Simulation summary

With r2SCAN+D4, we obtain for neutral O at an interstitial site (O(i)) in In4Al3P7 (space group R3m, rhombohedral) (supercell size: 42 atoms, reference: pure elements) a formation enthalpy of -2.42 eV.

Calculations on Au12Ag3Ga (space group P4/mmm, tetragonal) with OFR2 yield a N(E) within ~0.4 eV of EF of 0.318 states/eV per atom.

With GGA-PBEsol, we obtain for Mn2FePtNi8 (space group Cm, monoclinic) an enthalpy of formation of -0.12 eV/atom.

Calculations on a neutral C-site vacancy (V(C)) in MgB2C2 (space group Pnnm, orthorhombic) (60-site supercell) with vdW-DF-cx yield a calculated largest Eg near the Fermi energy of 0.744 eV and a calculated occupied-unoccupied gap of 0.000 eV.

With N12, we obtain for a Zn atom occupying an Al lattice site (Zn(Al)) (site 2 of 3) in Ga2Al3PAs4 (space group R3m, rhombohedral) (sublattice concentration 1/21) (remark: doubtful: it includes the strain energy of another functional's geometry) a ΔE_sub of 1.07 eV.

Calculations on a 2D slab of silicon carbide (space group R3m, rhombohedral) (1 monolayer) with TASK (remark: doubtful) yield a CBM effective mass of 0.69 m0.

Calculations on Y5CS5 (space group P-1, triclinic) with r2SCAN+SOC yield a N(E) within ~0.4 eV of EF of 0.201 states/eV per atom.

Calculations on a 2D slab of RhPCl2 (space group P3m1, trigonal) (3-layer slab) with r2SCAN+rVV10 (remark: doubtful) yield an electron affinity χ of 6.87 eV.

Calculations on a sheet of In2Ga2Se3Te (space group Pm) (3 layers) with r2SCAN+D3(BJ) (remark: doubtful) yield a valence band maximum below the vacuum level of 5.85 eV.

Calculations on a Nb atom occupying a Ta lattice site (Nb(Ta)) in TaCoNiAl (space group F-43m, cubic) (sublattice concentration 1/8) with GGA-PBEsol (remark: doubtful) yield a N(E) within ~0.4 eV of EF of 0.835 states/eV per atom and a largest local magnetic moment (spin contribution) of 0.506 μB.

Calculations on GeSiCSn (space group Pmm2) with r2SCAN+D3(BJ) yield a V/N of 18.2 Å³/atom.

With r²SCAN, we obtain for a neutral Ge vacancy in Pd3Ni3GeSi5 (space group P4mm) (48-atom cell, from the pure elements) a formation enthalpy of 0.67 eV.

Calculations on a (0001)-oriented surface of AcAt3 (space group P63/m, hexagonal) (film 9.8 angstroms in thickness) with r²SCAN yield a calculated Eg of 3.17 eV.

With SOGGA, we obtain for a (110) slab of HfPtPb (approximately 11 Å thick, with Ge on the outermost Pb sites) an electron work function of 4.08 eV.

Calculations on a (100)-oriented surface of Mo2Rh2Pt5 (space group C2/m, monoclinic) (film 16.5 angstroms in thickness) with r2SCAN+SOC (remark: doubtful: it includes the strain energy of another functional's geometry) yield an E_surf of 2.29 J/m².

With HSE, we obtain for a Ga atom occupying a Ge lattice site (Ga(Ge)) in Ti4Co7Ge6 (space group Im-3m, cubic) (sublattice concentration 1/12) a ΔE_sub of -0.03 eV.